Ni4Pt3Zn (Pmma); DFT (r2SCAN); ⟨q_Bader⟩(Ni) 0.28 e; ⟨q_Bader⟩(Pt) -0.55 e; ⟨q_Bader⟩(Zn) 0.51 e
MnCu2Cl4 (Cmmm, No. 65); r2SCAN+U; electron effective mass 0.36 m_0
AuCu14Ge (Amm2, No. 38); DFT (r2SCAN); theoretical fundamental gap including spin–orbit effects 0.00 eV
GaNb2Ti2C3 (P63/mmc, No. 194); DFT (r2SCAN); unscreened plasma frequency 3.02 eV; root mean square (RMS) electron velocity on the Fermi surface 2.63 ×10⁵ m/s; product of resistivity and mean free path 15.7 ×10⁻¹⁶ Ω m²; min. plasma freq. 2.94 eV; largest principal value of ωp 3.19 eV; resistivity scaling figure of merit ρλ for the best axis 15.5 ×10⁻¹⁶ Ω m²
Cs3La3PuO8 (R-3m); DFT (r2SCAN); Pu atomic magnetic moment μ(Pu) 3.58 Bohr magnetons
Cu2SrSi2 (I4/mmm, No. 139); DFT (r2SCAN) (remark: metallic, and in good metals electrons carry most of the heat); electronic contribution to the thermal conductivity at 300 K (Wiedemann–Franz law) 73 W/(m K); Pugh's ratio B/G 1.49; longitudinal wave velocity 5.79 km s⁻¹; shear wave velocity 3.45 km s⁻¹; average sound speed v_avg 3.81 km s⁻¹; Debye temperature 439 K; κ_min 1.1 W/(m K)
Zn2SrBaGe2 (P-3m1, No. 164); DFT (r2SCAN); ⟨q_Bader⟩(Ba) 1.26 e; ⟨q_Bader⟩(Sr) 1.40 e; ⟨q_Bader⟩(Zn) -0.11 e; ⟨q_Bader⟩(Ge) -1.22 e
ThSi2 (I41/amd, No. 141); DFT (r2SCAN); perceptual lightness L* 83; a* coordinate in CIELAB color space 4; b* (CIELAB color) 7; CIELAB chroma C* 8
CoSrGe3 (Cmmm, No. 65); DFT (r2SCAN); per-atom electron population of the occupied Co(3d) states 8.0; EF-referenced center of mass of the occupied Co 3d partial DOS -1.78 eV; per-atom electron population of the occupied Ge(4s) states 1.5; EF-referenced center of mass of the occupied Ge 4s partial DOS -8.50 eV; per-atom electron population of the occupied Ge(4p) states 2.9; EF-referenced center of mass of the occupied Ge 4p partial DOS -2.86 eV
Se (Cc, No. 9); r2SCAN+rVV10; effective electron mass at 11° to the a* axis 0.65 m_0; electron effective mass along a direction 11° from [001] 1.0 m_0; me* along b 5.7 m_0
NiTa2S6 (C2/m, No. 12); r2SCAN+rVV10; electric field gradient (EFG) Vzz at nickel nuclei -8.23 ×10²¹ V/m²; asymmetry parameter η of the Ni EFG tensor 0.16; magnitude of the Ni quadrupole coupling constant 32.2 MHz; maximum nickel nuclear quadrupole resonance (NQR) frequency 16.2 MHz; electric field gradient (EFG) Vzz at tantalum nuclei -14.2 ×10²¹ V/m²; asymmetry parameter η of the Ta EFG tensor 0.55
SrAl2O7B2 (R32, No. 155); DFT (r2SCAN); magnitude of the Al quadrupole coupling constant 10.7 MHz; maximum aluminum nuclear quadrupole resonance (NQR) frequency 3.22 MHz; electric field gradient (EFG) Vzz at boron nuclei 2.72 ×10²¹ V/m²; asymmetry parameter η of the B EFG tensor 0.00; magnitude of the B quadrupole coupling constant 2.67 MHz; maximum boron nuclear quadrupole resonance (NQR) frequency 1.34 MHz